At the r²SCAN level, the Σ5 (001) twist grain boundary in diamond-cubic Si shows a nearest-neighbor Si-Si distance of 2.26 Å.